## hydrogen interstitial close to the amorphous La₂O₃/amorphous HfO₂ interface, interface 2, 5.3 Å into a-La₂O₃, bonds to 1 La + 1 O (q = +1) and to 3 La (q = -1), Fermi energy at the top of the a-La₂O₃ valence band, relative to H₂ molecules
HSE06 hybrid DFT results
remark: one site in one model; includes a wider rearrangement of the stack; not checked against measurements
formation energy (charge -1): 2.80 eV

## non-crystalline HfO₂ bearing 6.7 OH nm⁻², then with F in place of OH at 6.7 nm⁻², recoil ejection of HfF from the surface, one trajectory at a recoil energy of 25.7 eV, collective outward-normal kick to HfF including bridging ligands, 4 Hf-O, 2 Hf-F and 1 F-Hf surface bonds, Hf 3.49 Å below the highest atom, 1.19 nm² cell, 0 K, departing species defined as the kicked atoms and any ligands hanging on them, excluding any that split off
r²SCAN molecular dynamics results
remark: a learned potential made the glass
force pulling the departing fragment back (at 98.5 fs): 0.88 eV/Å
force pulling the departing fragment back (at 118.93 fs): 0.43 eV/Å
force pulling the departing fragment back (at 139.96 fs): 0.72 eV/Å
force pulling the departing fragment back (at 161.51 fs): 0.48 eV/Å
force pulling the departing fragment back (at 185.34 fs): 2.42 eV/Å
force pulling the departing fragment back (at 208.08 fs): 1.52 eV/Å

## a-InGaO (In:Ga = 1:1), O atom (bonded to 2 In and 1 Ga at 1.86 to 2.18 Å), pristine, quenched model 5
HSE06 on r²SCAN geometries results
remark: such values missed their lab check; a learned potential made the glass
quadrupole coupling C_Q of ¹⁷O: 5.72 MHz

## α-cristobalite SiO2(101) with 4.9 single silanols per nm², band of the Hf-O stretch of OH bonded to Hf (mixed with the bend of OH bonded to Hf; the 2nd highest in wavenumber of 3 such; one mode per cell) at the reacting site before the step Hf-O-H* + TiCl4 → Hf-O-TiCl3* + HCl (earlier: HfCl4 binds at O-H and loses Cl as HCl, then H2O replaces the grafted group's Cl with OH, releasing HCl (three times)), 1.6 nm² cell
r²SCAN+rVV10 results
remark: less sure, as it couples to atoms that were held
share of the named motion in the band: 51 %